Simulation summary

formula & symmetry & method & remark & total magnetic moment per atom [μ_B/atom] \\
\hline
KDy$_{2}$NiO$_{5}$ & P2$_{1}$/c & r²SCAN+U & 4f moments left out; the magnetic order is undecided & 0.00 \\
KHf$_{3}$Te$_{6}$ & P$\bar{3}$1m & r²SCAN+rVV10 & - & 0.00 \\
VB$_{2}$ & R$\bar{3}$m & DFT-r2SCAN & - & 0.00 \\
FeNi$_{3}$Si$_{2}$ & P$\bar{3}$m1 & DFT-r2SCAN & - & 0.00 \\
Sc2Bi & I4/mmm & DFT-r2SCAN & - & 0.52 \\
Sr$_{6}$PtHg$_{3}$ & Immm & DFT-r2SCAN & - & 0.00 \\
TlBiGeS$_{4}$ & P2$_{1}$/c & r²SCAN+rVV10 & - & 0.00 \\
PtTeSe & P$\bar{3}$m1 & optB86b-vdW & - & 0.00 \\
Li8Sb2Se & I4/mmm & r²SCAN+rVV10 & - & 0.00 \\
FeGa3S6 & P1 & DFT-r2SCAN & - & 0.00 \\
Lu4O4TeSe & P2/m & rev-vdW-DF2 & - & 0.00 \\
BaC$_{2}$O$_{4}$·H$_{2}$O & C2/m & DFT-PBE & - & 0.00 \\
Mo$_{3}$CoB$_{3}$ & Cmcm & r²SCAN+rVV10 & - & 0.00 \\
MgCrTi$_{2}$O$_{6}$ & P1 & r²SCAN+U & - & 0.00 \\
Li$_{2}$Zn$_{2}$O$_{3}$ & C2 & DFT-r2SCAN & - & 0.00 \\
USbS & P4/nmm & r²SCAN+rVV10 & the magnetic order is undecided & 0.94 \\